We ran ωB97M-V/SMD//B3LYP-D4 on the third transition state in the aqueous cleavage of the Si-N bond of SiH(OH)2-NHSiH3 (a cluster model of silicon nitride) by HO2⁻ (keeping its O-O bond) (3 further explicit waters, etchant at 1 mol/L, associative path; at this point: Si-N breaks) and found that its Wiberg index of the scissile Si–N bond to the leaving group is 0.19, its IAO charge on the central Si atom is 1.61 e and its IAO partial charge of the leaving nitrogen atom is -0.98 e. When a surface O atom (bonded to 2 Al, and to W of the adsorbate; level with the adsorbate-free surface's top heavy atom) beside the adsorbed product of the step O-H* + O-WCl4* → (O)2WCl3* + HCl (earlier: WCl5 binds at O-H and loses Cl as HCl) on hydroxylated α-Al2O3(0001) (15.3 bridging OH/nm²) (coverage 0.73 per nm²) is calculated with HSE06 ΔSCF on r2SCAN+rVV10 geometries (remark: its lab check passed, but had no case like this; the product may have lower forms), the O 1s binding energy (referenced to the vacuum level of the adsorbate-free surface, calibrated to one measured line) is 534.24 eV and the oxygen 1s core-electron binding energy shift (ΔCEBE) from the same level in the substrate is 0.09 eV.